First-principles data

Within HSE06 hybrid DFT, Sn₇Cs₇SbSe₁₂ in R3 is found to have a calculated band gap Eg of 1.85 eV.
Sn₃Ga₂Mn₂Si₂ in I4/mmm was studied in r2SCAN meta-GGA, where its calculated band gap Eg equals 0.00 eV.